DFT results

Ca2Cu2Cl (P63/mmc) by r2SCAN+rVV10 -> average volume per atom 22.5 Å3/atom
trigonal Ni1 O6 Rh2 Sr1 (P-31m), temperature: 300 by Boltzmann equation in PET-OMat (on a structure that the potential relaxed and DFT didn't) -> Λ50 at 300 K (phonon BTE, MLIP) 6.4 nm
cubic In1 Li1 O8 Rh4 (F-43m) by r²SCAN -> average volume per atom 11.6 Å3/atom
tetragonal Cd1 Hg2 Se4 Zn1 (I-4) by r2SCAN+rVV10 -> average volume per atom 27.0 Å3/atom
orthorhombic Li4 Mg1 N4 W1 (Pmmn) by r²SCAN -> average volume per atom 11.1 Å3/atom
orthorhombic Na2 S1 (Pnma) by r²SCAN -> ΔHf -1.24 eV atom⁻¹; vs expt.: Na2 S1 (Fm-3m): formation enthalpy = -364.8 kJ/mol, or -1.26 eV/atom (298 K)
hexagonal Ca1 H6 Lu1 Na1 (P-6) by r²SCAN -> average volume per atom 10.8 Å3/atom
monoclinic Ca5 Mg1 P4 (P21/m) by r2SCAN+rVV10 -> min. optical phonon freq. (Γ point) 70 cm⁻¹, highest Γ-point phonon frequency including LO–TO splitting 396 cm⁻¹
rhombohedral O6 Te1 Zn3 (R3) by HSE06 -> calculated electronic band gap 3.25 eV
tetragonal N2 Sr2 Zn1 (I4/mmm), temperature: 300, bands: hse06, carriers: holes, doping: 19 by AMSET without the carriers' screening of phonons (r2SCAN's bands fitted to HSE06's, with spin-orbit coupling) -> relative contribution of polar optical phonons to hole scattering in the pure crystal at 300 K 95 %, 1/τ_POP (holes, pure crystal, 300 K) 100.7 per ps, AMSET electrical conductivity at 300 K for a hole concentration of 10¹⁹ cm⁻³ 18 S/cm, AMSET thermopower at 300 K for 10¹⁹ cm⁻³ hole doping 352 uV/K
hexagonal C1 W1 (P63/mmc) by r²SCAN -> ΔHf -0.09 eV atom⁻¹; vs expt.: C1 W1 (P-6m2): formation enthalpy = -38 kJ/mol (298 K)
orthorhombic Br1 Ca1 I2 K1 (Cmcm) by r2SCAN+rVV10 -> total magnetic moment per atom 0.00 μB per atom
tetragonal Cu1 La6 Zn1 (P4/mmm) by r²SCAN -> ΔHf -0.13 eV atom⁻¹
tetragonal Bi1 Cs2 F5 (P4/mmm) by HSE06 -> calculated electronic band gap 4.44 eV
Ca3MgTiN4 (P-1) by r²SCAN -> calculated Kane parameter Ep for the transition across the lowest direct bandgap 0.63 eV
Be2SiO4 (R-3) by r²SCAN -> ΔHf -3.01 eV atom⁻¹; vs expt.: formation enthalpy = -2149.3 kJ/mol (298.15 K)